Calculated properties

r²SCAN shifted to the HSE06 gap predicts that KHoP<sub>4</sub>O<sub>12</sub> (C2/c) (remark: 4f levels left out) has a direct optical absorption onset E<sub>onset</sub> at 1 μm⁻¹ of 8.27 eV, a calculated absorption onset energy minus bandgap of 0.80 eV, a direct optical absorption onset E<sub>onset</sub> at 10 μm⁻¹ of 9.03 eV, a direct contribution to the absorption coefficient at 589 nm of 0.00 per μm and an ideal solar cell efficiency η (thickness L = 0.5 μm, direct absorption) of 0.0 %.